Calculated properties

Task: estimate the r²SCAN result for TmNiGa₄ in #63.
Answer: electrons per atom (filled shells, Tm 5d) 2.3, band centre from the Fermi level (filled shells, Tm 5d) -3.08 eV, electrons per atom (filled shells, Ni 3d) 8.9, band centre from the Fermi level (filled shells, Ni 3d) -2.47 eV, electrons per atom (filled shells, Ga 4s) 1.1 and band centre from the Fermi level (filled shells, Ga 4s) -6.75 eV

Task: estimate the r²SCAN result for ordered Ba₀.₁₈₇₅Sr₀.₈₁₂₅ in #38.
Answer: electrons per atom (filled shells, Ba 5p) 6.0 and band centre from the Fermi level (filled shells, Ba 5p) -14.63 eV